Calculated properties

According to r²SCAN+D3(BJ), Zr₃SnO₈ (P4̄3m) has a computed largest energy gap near the Fermi level of 4.667 eV and a computed gap between the highest occupied and lowest unoccupied levels of 4.667 eV.
According to DD-r²SCANH, Si substituting for N (site 2 of 3) in Ca3N2 (C2/m) (1 in 12) has a computed largest energy gap near the Fermi level of 1.590 eV, a computed gap between the highest occupied and lowest unoccupied levels of 1.590 eV, a total spin moment m_s of the cell of 1 Bohr magnetons and a maximum site-projected spin moment of 0.401 Bohr magnetons. In experiments on undoped Ca3N2 (α, anti-bixbyite, Ia-3), the band gap is 1.55 eV.
At the HSE level, Ta substituting for Cr in K2MgH4Cr2O10 (P-1) (1 in 6) shows a computed largest energy gap near the Fermi level of 2.415 eV, a computed gap between the highest occupied and lowest unoccupied levels of 2.037 eV, a total spin moment m_s of the cell of 1 Bohr magnetons and a maximum site-projected spin moment of 0.820 Bohr magnetons.
According to rVV10, the neutral point defect V_S (site 4 of 5) in ZrSn₃S₅Se₃ (P3m1) (supercell of 36 atoms) has a computed largest energy gap near the Fermi level of 0.536 eV and a computed gap between the highest occupied and lowest unoccupied levels of 0.536 eV.
According to HSE, the point defect Sr_Ra (5-fold site) in Ra₂CaBi₂ (Cc) (1 in every 12 substituted) has a computed largest energy gap near the Fermi level of 0.997 eV and a computed gap between the highest occupied and lowest unoccupied levels of 0.997 eV.
At the DD-RSH-CAM level, Ga₂SeS (Pmn2₁) shows a computed largest energy gap near the Fermi level of 2.406 eV and a computed gap between the highest occupied and lowest unoccupied levels of 2.406 eV.
According to HSE, the point defect Ge_C in strontium carbonate (SrCO₃) (Ama2) (1 in every 6 substituted) (remark: doubtful: the cell isn't fully relaxed) has a computed largest energy gap near the Fermi level of 5.694 eV and a computed gap between the highest occupied and lowest unoccupied levels of 5.694 eV.
At the HSE level, CrZnSF5 (P1) shows a computed largest energy gap near the Fermi level of 2.950 eV, a computed gap between the highest occupied and lowest unoccupied levels of 2.950 eV and a maximum site-projected spin moment of 2.573 Bohr magnetons.
According to GGA-PBEsol, In substituting for Al in YSc2AlO6 (R3) (1 in 4) has a computed largest energy gap near the Fermi level of 4.333 eV and a computed gap between the highest occupied and lowest unoccupied levels of 4.333 eV.
According to rVV10, the point defect Ni_N in pyrite platinum pernitride (1 in every 16 substituted) has a computed largest energy gap near the Fermi level of 0.239 eV and a computed gap between the highest occupied and lowest unoccupied levels of 0.059 eV.
At the DD-PBE0 level, the point defect Ru_Fe in CuFeI₄ (C2) (1 in every 6 substituted) shows a computed largest energy gap near the Fermi level of 0.817 eV, a computed gap between the highest occupied and lowest unoccupied levels of 0.817 eV and a maximum site-projected spin moment of 3.616 Bohr magnetons.
At the GW (G0W0@r²SCAN) level, RbCdZrF7 (Cmcm) shows a computed largest energy gap near the Fermi level of 8.759 eV and a computed gap between the highest occupied and lowest unoccupied levels of 8.759 eV.